DFT results

SrPdCuAsSb (space group Cmme, orthorhombic), germanium replacing arsenic, substitution level 1/6; BEEF-vdW (remark: doubtful: it includes the strain energy of another functional's geometry); ΔE_sub 0.25 eV
Sn2Si5Ge7 (space group I-4m2, tetragonal), arsenic replacing germanium (site 1 of 4), substitution level 1/14; DFT (r2SCAN); ΔE_sub 0.58 eV
Mg2Mo3O8 (magnesium molybdenum oxide) (space group P6_3mc, hexagonal), bismuth replacing molybdenum, substitution level 1/6; DFT (r2SCAN) (remark: doubtful: the reference from which the result counts may be unsound); ΔE_sub 5.39 eV
Na2ScO6I (space group R-3, rhombohedral), tellurium replacing iodine, substitution level 1/4; DFT (PBEsol); ΔE_sub -1.14 eV
GeAs2Te4 (space group R-3m, rhombohedral), sulfur replacing germanium, substitution level 1/4; rVV10; ΔE_sub 0.96 eV
Nb5Te4 (niobium telluride) (space group I4/m, tetragonal), selenium replacing tellurium, substitution level 1/12; r2SCAN+SOC (remark: doubtful: it includes the strain energy of another functional's geometry); ΔE_sub -0.65 eV
PbSnSTe (space group P1, triclinic), selenium replacing tellurium (next to 2 Pb and 4 Sn), substitution level 1/8; DFT (r2SCAN) (remark: doubtful: it includes the strain energy of another functional's geometry); ΔE_sub -0.32 eV
Ti-Co compound Ti2Co (space group Fd-3m, cubic), zirconium replacing titanium (6-fold site), substitution level 1/16; OFR2 (remark: doubtful: it includes the strain energy of another functional's geometry); ΔE_sub 0.44 eV
D019 Ti3In (space group P6_3/mmc, hexagonal), tantalum replacing titanium, substitution level 1/18; hybrid DFT (HSE06); ΔE_sub 0.19 eV
Pt4Cu3 (space group R3), Au substituting for Pt (site 1 of 2), 1 in 16; PET-OMat-S (machine-learned potential); ΔE_sub 0.26 eV
W2MoVTe8 (space group P3m1), Bi substituting for Te (site 3 of 8), 1 in 24; SevenNet-l3i5 (machine-learned potential) (remark: doubtful: it includes the strain energy of another functional's geometry); ΔE_sub 1.22 eV
Ca2BN2F (space group Pnma), Si substituting for B, 1 in 8; DFT (r2SCAN); ΔE_sub 3.14 eV
ZnSnPSb (space group I2_12_12_1, orthorhombic), oxygen replacing phosphorus, substitution level 1/8; DFT (r2SCAN); ΔE_sub -0.45 eV
Ti-Ta-W compound TiTa2W5 (space group I4/mmm, tetragonal), manganese replacing titanium, substitution level 1/4; DFT (PBEsol); ΔE_sub 0.23 eV
VRuCoSi3 (vanadium ruthenium cobalt silicide) (space group R3m, rhombohedral), palladium replacing ruthenium, substitution level 1/4; PET-OMAD-S (machine-learned potential); ΔE_sub -0.03 eV
magnesium metasilicate post-perovskite (space group Cmcm, orthorhombic), lutetium replacing magnesium, substitution level 1/6; DFT (PBEsol); ΔE_sub 1.73 eV